First-principles data

According to r2SCAN-L, Cd2Sn3O8 in #12 has a mean atomic volume of 14 A^3/atom.
At the MACE-MPA-0 (machine-learned potential) level, Co2CrGaO6 in #146 (biaxial ε∥ = -1.6%, (0001) plane) shows a mean atomic volume of 9 A^3/atom.